Calculated properties

We ran RPBE on In2PN (P-4m2) and found that its energy of mixing from InP and InN in the F-43m structure is 143.6 meV/atom.